{"formula": "elpasolite Rb2KGaF6", "sg": "Fm-3m", "xc": "AFQMC on cohesion (against r²SCAN)", "cohesive energy correction ΔE_coh from AFQMC [eV atom⁻¹]": 0.01}
{"formula": "galena (lead(II) sulfide)", "sg": "#225", "xc": "AFQMC on cohesion (against r²SCAN)", "cohesive energy correction ΔE_coh from AFQMC [eV atom⁻¹]": 0.23}
{"formula": "Al2YN3", "sg": "#36", "xc": "AFQMC on cohesion (against r²SCAN)", "cohesive energy correction ΔE_coh from AFQMC [eV atom⁻¹]": 0.05}
{"formula": "ZnGaAlS4", "sg": "I-4", "xc": "AFQMC on cohesion (against r²SCAN)", "cohesive energy correction ΔE_coh from AFQMC [eV atom⁻¹]": 0.08}
{"formula": "magnesium gallium selenide", "sg": "#82", "xc": "AFQMC on cohesion (against r²SCAN)", "cohesive energy correction ΔE_coh from AFQMC [eV atom⁻¹]": 0.07}
{"formula": "MgCdZn2Se4", "sg": "I-42m", "xc": "AFQMC on cohesion (against r²SCAN)", "cohesive energy correction ΔE_coh from AFQMC [eV atom⁻¹]": 0.02}
{"formula": "CuBaTeF", "sg": "#129", "xc": "AFQMC on cohesion (against r²SCAN+rVV10)", "cohesive energy correction ΔE_coh from AFQMC [eV atom⁻¹]": -0.29}
{"formula": "Sn2Mg2As3P", "sg": "#5", "xc": "AFQMC on cohesion (against r²SCAN+rVV10)", "cohesive energy correction ΔE_coh from AFQMC [eV atom⁻¹]": -0.11}
{"formula": "PtSi3P2", "sg": "#1", "xc": "AFQMC on cohesion (against r²SCAN)", "cohesive energy correction ΔE_coh from AFQMC [eV atom⁻¹]": 0.15}
{"formula": "AlGa2AsS3", "sg": "#8", "xc": "AFQMC on cohesion (against r²SCAN+rVV10)", "cohesive energy correction ΔE_coh from AFQMC [eV atom⁻¹]": -0.05}
{"formula": "BaNaTeF", "sg": "#129", "xc": "AFQMC on cohesion (against r²SCAN+rVV10)", "cohesive energy correction ΔE_coh from AFQMC [eV atom⁻¹]": -0.18}
{"formula": "BeK4As2", "sg": "#166", "xc": "AFQMC on cohesion (against r²SCAN+rVV10)", "cohesive energy correction ΔE_coh from AFQMC [eV atom⁻¹]": -0.16}
{"formula": "wurtzite gallium(III) nitride", "xc": "AFQMC on cohesion (against r²SCAN)", "cohesive energy correction ΔE_coh from AFQMC [eV atom⁻¹]": 0.14}
{"formula": "BaP3", "sg": "C2/m", "xc": "AFQMC on cohesion (against r²SCAN+rVV10)", "cohesive energy correction ΔE_coh from AFQMC [eV atom⁻¹]": -0.16}
{"formula": "AuTlS2", "sg": "#127", "xc": "AFQMC on cohesion (against r²SCAN)", "cohesive energy correction ΔE_coh from AFQMC [eV atom⁻¹]": 0.07}
{"formula": "rutile germania", "xc": "AFQMC on cohesion (against r²SCAN)", "cohesive energy correction ΔE_coh from AFQMC [eV atom⁻¹]": 0.07}
{"formula": "SrZrN2", "sg": "I41/amd", "xc": "AFQMC on cohesion (against r²SCAN)", "cohesive energy correction ΔE_coh from AFQMC [eV atom⁻¹]": 0.06}
{"formula": "Ga2SbP", "sg": "#122", "xc": "AFQMC on cohesion (against r²SCAN)", "cohesive energy correction ΔE_coh from AFQMC [eV atom⁻¹]": 0.15}
{"formula": "BeLiBO3", "sg": "#2", "xc": "AFQMC on cohesion (against r²SCAN)", "cohesive energy correction ΔE_coh from AFQMC [eV atom⁻¹]": -0.06}
{"formula": "CdAgNaSe2", "sg": "#156", "xc": "AFQMC on cohesion (against r²SCAN)", "cohesive energy correction ΔE_coh from AFQMC [eV atom⁻¹]": -0.01}
{"formula": "Rb2KSbBr6", "sg": "Fm-3m", "xc": "AFQMC on cohesion (against r²SCAN)", "cohesive energy correction ΔE_coh from AFQMC [eV atom⁻¹]": 0.08}
{"formula": "SnSbSe", "sg": "#12", "xc": "AFQMC on cohesion (against r²SCAN+rVV10)", "cohesive energy correction ΔE_coh from AFQMC [eV atom⁻¹]": -0.02}
{"formula": "Ca4AsI5", "sg": "#12", "xc": "AFQMC on cohesion (against r²SCAN)", "cohesive energy correction ΔE_coh from AFQMC [eV atom⁻¹]": -0.02}
{"formula": "PbSiO4", "sg": "#82", "xc": "AFQMC on cohesion (against r²SCAN)", "cohesive energy correction ΔE_coh from AFQMC [eV atom⁻¹]": 0.10}